Simulation summary

compound & symmetry & functional & atomic volume [Å³/atom] \\
\hline
orthorhombic Ir7Fe5 & Cmmm, No. 65 & r²SCAN & 13 \\
monoclinic UNa2Se3 & C2/m, No. 12 & r2SCAN+U & 26 \\